DFT results

Calculations on Si2Cl6* → SiCl2SiCl3* + Cl* on Co/Si-terminated CoSi(100) with 2.6 Me-amd per nm² (1.56 nm² cell, Me-amd: N,N'-dimethylacetamidinate) with rev-vdW-DF2 (remark: the saddle has no imaginary mode on a rigid slab) yield a silicon-chlorine distance in the activated complex (bond being broken) of 2.73 Å, a net charge on the adsorbate at the saddle point (Bader partitioning) of -0.99 e and a ZPE correction to E_a,fwd of -0.01 eV.
Calculations on SiHCl3* → SiHCl2* + Cl* on Ni/Si-terminated NiSi(111) with 1.9 Cp/nm² preadsorbed (periodic surface cell of 1.54 square nanometres) with rev-vdW-DF2 (remark: the surface itself rearranges; the layer rearranges into a higher form than its reference, and a lower one may exist; a lower path, on which other bonds change too, may exist; the saddle is mainly another motion than the bond's breaking) yield a silicon-chlorine distance in the activated complex (bond being broken) of 2.06 Å, a magnitude of the TS imaginary frequency with the slab atoms held fixed of 84 cm-1, a net charge on the adsorbate at the saddle point (Bader partitioning) of -0.14 e and a ZPE correction to E_a,fwd of -0.02 eV.
Calculations on chlorine transfer from adsorbed SiCl2F2 to the Si-terminated HfSi(210) surface (b < c < a setting) to form adsorbed SiClF2 with rev-vdW-DF2 (remark: DFT didn't follow the whole path) yield a silicon-chlorine distance in the activated complex (bond being broken) of 2.05 Å, a magnitude of the TS imaginary frequency with the slab atoms held fixed of 111 cm-1, a net charge on the adsorbate at the saddle point (Bader partitioning) of -0.31 e and a ZPE correction to E_a,fwd of -0.03 eV.